compound & space group & case & theory & remark & result \\
\hline
MnAg$_{2}$F$_{5}$ & C2/c, monoclinic & substitutional Mg impurity at the Ag site ($\mathrm{Mg_{Ag}}$), sublattice concentration 1/8 & hybrid DFT (HSE06) & - & computed widest gap near the Fermi level 2.765 eV; computed gap between filled and empty levels 2.765 eV; net spin moment of the cell 1 μB; largest spin moment on one atom 4.432 μB \\
V$_{3}$CaO$_{8}$(110) & C2/m, monoclinic & d$_{slab}$ = 14.0 Å & DFT (r2SCAN) & - & net magnetic moment 0.08 μB per atom \\
Zn$_{2}$Mg$_{2}$CsAs$_{3}$ & Pmmm, orthorhombic & substitutional Li impurity at the Zn site ($\mathrm{Li_{Zn}}$), sublattice concentration 1/8 & optB88-vdW & - & computed widest gap near the Fermi level 0.892 eV; computed gap between filled and empty levels 0.000 eV \\
MgCaSe$_{2}$ & Amm2, orthorhombic & - & PBEsol+D3(BJ) & doubtful: it includes the strain energy of another functional's geometry & formation energy -1.50 eV per atom \\
ordered Ta$_{0.5}$Nb$_{0.5}$ & Fd-3m, cubic & substitutional Hf impurity at the Nb site ($\mathrm{Hf_{Nb}}$), sublattice concentration 1/16 & SOGGA & - & density of states within about 0.4 eV of the Fermi level 1.368 states/eV per atom \\
Au$_{7}$Pd$_{3}$ & C2/m, monoclinic & substitutional Pt impurity at the Au site ($\mathrm{Pt_{Au}}$) (site 3 of 4), 7.14% Pt-doped & DFT (PBEsol) & - & density of states within about 0.4 eV of the Fermi level 0.509 states/eV per atom \\
Ti$_{4}$TaC$_{5}$ & I4/m, tetragonal & - & hybrid DFT (HSE06) & - & density of states within about 0.4 eV of the Fermi level 0.154 states/eV per atom \\
Cs2NiBr5 & I4mm & - & PET-OMat-S (machine-learned potential) & - & formation energy -1.22 eV per atom \\
Sn$_{5}$Cu$_{2}$AgAu$_{4}$ & P3m1, trigonal & neutral Cu vacancy ($\mathrm{V_{Cu}}$) (next to 3 Ag, 2 Au and 3 Sn), supercell of 36 atoms & DFT (r2SCAN) & - & mean outward shift of the defect site's first shell of neighbours -0.104 Å; largest shift of a host atom 0.159 Å \\
M-yttrium tantalate & - & substitutional Nb impurity at the Y site ($\mathrm{Nb_{Y}}$), sublattice concentration 1/4 & DFT (r2SCAN) & - & net spin moment of the cell 2 μB \\
Ni$_{11}$HfP & C2/m, monoclinic & - & hybrid DFT (HSE06) & - & density of states within about 0.4 eV of the Fermi level 0.679 states/eV per atom \\
SnIn$_{2}$Ag$_{2}$ & P4/mbm, tetragonal & - & MACE-MPA-0 (machine-learned potential) & - & elastic constant C44 8.45 GPa; Poisson's ratio (Hill average) 0.423; longitudinal speed of sound in a polycrystal 2.689 km/s; transverse speed of sound in a polycrystal 0.981 km/s; elastic Debye temperature 116.4 K \\
Sn$_{4}$Pb$_{4}$S$_{4}$TeSe$_{3}$ & Cm, monoclinic & - & DFT (PBEsol) & - & energy of mixing from PbSnSSe and PbSnSTe in the R-3m structure 4.237 meV/atom \\
Sn$_{2}$Pt$_{7}$PdZr$_{8}$Ge$_{2}$Si$_{4}$ & Cm, monoclinic & - & PET-MAD-S 1.6 (machine-learned potential) & - & formation energy -1.07 eV per atom \\
TiTa2 & I4/mmm & (110) surface, 13.9 Å film & hybrid DFT (HSE06) & - & density of states within about 0.2 eV of the Fermi level 1.131 states/eV per atom \\
Fe6GaGe & Fm-3m & - & LDA (VWN) & doubtful: it includes the strain energy of another functional's geometry & energy of mixing from Fe3Ge and Fe3Ga in the Pm-3m structure -12.65 meV/atom \\